Simulation summary

compound  space group  theory  result
orthorhombic Hg5 Na1  Cmmm  r²SCAN  unscreened Drude plasma frequency ħω_p 6.08 eV; minimum Drude plasma frequency over polarization directions 5.94 eV; energy of the lowest plasmon mode 6.89 eV; LSPR quality factor −ε′/ε″ (λ = 633 nm) 0.03; absorptance averaged over the solar spectrum in the opaque limit 35 %; visible light transmittance of a 10 nm film 23 %
La4Mg5Co2  P2/m  r²SCAN  unscreened Drude plasma frequency ħω_p 3.00 eV; minimum Drude plasma frequency over polarization directions 2.64 eV; energy of the lowest plasmon mode 11.14 eV; LSPR quality factor −ε′/ε″ (λ = 633 nm) 0.53; absorptance averaged over the solar spectrum in the opaque limit 35 %; visible light transmittance of a 10 nm film 30 %
orthorhombic Cu2 La1 Y1  Amm2  r²SCAN  unscreened Drude plasma frequency ħω_p 3.29 eV; minimum Drude plasma frequency over polarization directions 2.90 eV; energy of the lowest plasmon mode 11.94 eV; LSPR quality factor −ε′/ε″ (λ = 633 nm) 0.63; absorptance averaged over the solar spectrum in the opaque limit 38 %; visible light transmittance of a 10 nm film 38 %
Sr2ZrRh4Sb3  P-4m2  r²SCAN  unscreened Drude plasma frequency ħω_p 2.47 eV; minimum Drude plasma frequency over polarization directions 2.21 eV; energy of the lowest plasmon mode 13.97 eV; absorptance averaged over the solar spectrum in the opaque limit 51 %; visible light transmittance of a 10 nm film 34 %; spectral width of the hyperbolic regime 0.00 eV
orthorhombic Al5 Cu1 Y6  Cmmm  r²SCAN  unscreened Drude plasma frequency ħω_p 2.97 eV; minimum Drude plasma frequency over polarization directions 2.81 eV; energy of the lowest plasmon mode 13.41 eV; absorptance averaged over the solar spectrum in the opaque limit 45 %; visible light transmittance of a 10 nm film 19 %; spectral width of the hyperbolic regime 0.00 eV
triclinic Al1 Ga8  P-1  r²SCAN  unscreened Drude plasma frequency ħω_p 9.20 eV; minimum Drude plasma frequency over polarization directions 8.42 eV; energy of the lowest plasmon mode 13.88 eV; LSPR quality factor −ε′/ε″ (λ = 633 nm) 1.2; absorptance averaged over the solar spectrum in the opaque limit 13 %; visible light transmittance of a 10 nm film 8 %
monoclinic Ba3 In2 Rh4  C2/m  r²SCAN  unscreened Drude plasma frequency ħω_p 2.54 eV; minimum Drude plasma frequency over polarization directions 1.71 eV; energy of the lowest plasmon mode 9.78 eV; absorptance averaged over the solar spectrum in the opaque limit 46 %; visible light transmittance of a 10 nm film 30 %; spectral width of the hyperbolic regime 0.00 eV
tetragonal Ni2 Sc1 Zn4  I4/mmm  r²SCAN  unscreened Drude plasma frequency ħω_p 4.32 eV; minimum Drude plasma frequency over polarization directions 3.70 eV; energy of the lowest plasmon mode 13.71 eV; LSPR quality factor −ε′/ε″ (λ = 633 nm) 0.18; absorptance averaged over the solar spectrum in the opaque limit 41 %; visible light transmittance of a 10 nm film 28 %
tetragonal Al4 Ba2 Ge3 In1  P-4m2  r²SCAN  unscreened Drude plasma frequency ħω_p 4.78 eV; minimum Drude plasma frequency over polarization directions 1.31 eV; energy of the lowest plasmon mode 12.31 eV; absorptance averaged over the solar spectrum in the opaque limit 39 %; visible light transmittance of a 10 nm film 19 %; spectral width of the hyperbolic regime 0.16 eV
monoclinic Au1 P2 Sc6 Se3  C2/m  r²SCAN  unscreened Drude plasma frequency ħω_p 2.55 eV; minimum Drude plasma frequency over polarization directions 1.99 eV; energy of the lowest plasmon mode 16.69 eV; absorptance averaged over the solar spectrum in the opaque limit 55 %; visible light transmittance of a 10 nm film 55 %; spectral width of the hyperbolic regime 0.00 eV
Ir3ZnIn2  P4/mmm  r²SCAN  unscreened Drude plasma frequency ħω_p 5.16 eV; minimum Drude plasma frequency over polarization directions 4.55 eV; energy of the lowest plasmon mode 18.42 eV; absorptance averaged over the solar spectrum in the opaque limit 44 %; visible light transmittance of a 10 nm film 27 %; spectral width of the hyperbolic regime 0.00 eV
orthorhombic Ag1 Ga1 La1  Imm2  r²SCAN  unscreened Drude plasma frequency ħω_p 2.62 eV; minimum Drude plasma frequency over polarization directions 2.43 eV; energy of the lowest plasmon mode 12.19 eV; LSPR quality factor −ε′/ε″ (λ = 633 nm) 0.12; absorptance averaged over the solar spectrum in the opaque limit 43 %; visible light transmittance of a 10 nm film 23 %
orthorhombic Ba1 Ga4 La1  Immm  r²SCAN  unscreened Drude plasma frequency ħω_p 2.53 eV; minimum Drude plasma frequency over polarization directions 1.67 eV; energy of the lowest plasmon mode 11.40 eV; absorptance averaged over the solar spectrum in the opaque limit 52 %; visible light transmittance of a 10 nm film 32 %; spectral width of the hyperbolic regime 0.00 eV
cubic Co4 Mn1 Nb1  F-43m  r²SCAN  unscreened Drude plasma frequency ħω_p 3.53 eV; energy of the lowest plasmon mode 9.58 eV; LSPR quality factor −ε′/ε″ (λ = 633 nm) 0.07; absorptance averaged over the solar spectrum in the opaque limit 38 %; visible light transmittance of a 10 nm film 19 %; average interband ε₂ between 800 and 2500 nm 55
cubic Ge4 La3 Rh4  I-43m  r²SCAN  unscreened Drude plasma frequency ħω_p 1.91 eV; energy of the lowest plasmon mode 13.75 eV; absorptance averaged over the solar spectrum in the opaque limit 48 %; visible light transmittance of a 10 nm film 24 %; average interband ε₂ between 800 and 2500 nm 28
orthorhombic Hf5 Sc1 Zr6  Cmmm  r²SCAN  unscreened Drude plasma frequency ħω_p 4.34 eV; minimum Drude plasma frequency over polarization directions 4.28 eV; energy of the lowest plasmon mode 16.34 eV; LSPR quality factor −ε′/ε″ (λ = 633 nm) 0.39; absorptance averaged over the solar spectrum in the opaque limit 38 %; visible light transmittance of a 10 nm film 29 %
monoclinic Ni3 Pd1 Te8  C2/m  r2SCAN+rVV10  unscreened Drude plasma frequency ħω_p 4.31 eV; minimum Drude plasma frequency over polarization directions 3.84 eV; energy of the lowest plasmon mode 17.90 eV; LSPR quality factor −ε′/ε″ (λ = 633 nm) 0.30; absorptance averaged over the solar spectrum in the opaque limit 41 %; visible light transmittance of a 10 nm film 28 %
tetragonal As4 La2 Ni1 Pt3  P-4m2  r²SCAN  unscreened Drude plasma frequency ħω_p 3.74 eV; minimum Drude plasma frequency over polarization directions 2.51 eV; energy of the lowest plasmon mode 15.38 eV; absorptance averaged over the solar spectrum in the opaque limit 47 %; visible light transmittance of a 10 nm film 30 %; spectral width of the hyperbolic regime 0.00 eV
orthorhombic Hf2 Rh2 Sc1  Cmcm  r²SCAN  unscreened Drude plasma frequency ħω_p 3.89 eV; minimum Drude plasma frequency over polarization directions 2.08 eV; energy of the lowest plasmon mode 13.06 eV; LSPR quality factor −ε′/ε″ (λ = 633 nm) 0.22; absorptance averaged over the solar spectrum in the opaque limit 41 %; visible light transmittance of a 10 nm film 32 %
orthorhombic Cu2 In1 Sr2  Cmmm  r²SCAN  unscreened Drude plasma frequency ħω_p 4.74 eV; minimum Drude plasma frequency over polarization directions 4.20 eV; energy of the lowest plasmon mode 10.13 eV; LSPR quality factor −ε′/ε″ (λ = 633 nm) 1.0; absorptance averaged over the solar spectrum in the opaque limit 35 %; visible light transmittance of a 10 nm film 49 %
orthorhombic Br1 Hg2 Tl1  Cmcm  r2SCAN+rVV10  unscreened Drude plasma frequency ħω_p 2.03 eV; minimum Drude plasma frequency over polarization directions 0.91 eV; energy of the lowest plasmon mode 0.70 eV; energy width of the transparent range above the plasmon 0.92 eV; absorptance averaged over the solar spectrum in the opaque limit 63 %; visible light transmittance of a 10 nm film 27 %
MgAuZn  I4mm  r²SCAN  unscreened Drude plasma frequency ħω_p 7.73 eV; minimum Drude plasma frequency over polarization directions 7.56 eV; energy of the lowest plasmon mode 11.15 eV; LSPR quality factor −ε′/ε″ (λ = 633 nm) 0.63; absorptance averaged over the solar spectrum in the opaque limit 28 %; visible light transmittance of a 10 nm film 24 %
tetragonal Ag1 Au1 Cu1 Pd1  P4mm  r²SCAN  unscreened Drude plasma frequency ħω_p 6.78 eV; minimum Drude plasma frequency over polarization directions 6.68 eV; LSPR quality factor −ε′/ε″ (λ = 633 nm) 0.79; absorptance averaged over the solar spectrum in the opaque limit 30 %; visible light transmittance of a 10 nm film 32 %; spectral width of the hyperbolic regime 0.00 eV
orthorhombic Ag2 La1 Y2  Cmcm  r²SCAN  unscreened Drude plasma frequency ħω_p 3.21 eV; minimum Drude plasma frequency over polarization directions 2.09 eV; energy of the lowest plasmon mode 11.17 eV; LSPR quality factor −ε′/ε″ (λ = 633 nm) 0.34; absorptance averaged over the solar spectrum in the opaque limit 40 %; visible light transmittance of a 10 nm film 35 %